LDA run on ScTiHfN (P-3m1) (remark: doubtful: it includes the strain energy of another functional's geometry) finished: ΔHf = -1.10 eV atom⁻¹